Calculated properties

PBEsol on rescaled r2SCAN geometries gives Cl_i in platinum dialuminide (space group Fm-3m, #225) (Cl at its most stable position, relative to Cl2 gas) (remark: not checked against measurements; a lower, broken-up form of the interstitial isn't counted) a solution energy (without zero-point energy) of 2.07 eV and a solution energy (with zero-point energy from r2SCAN) of 2.09 eV.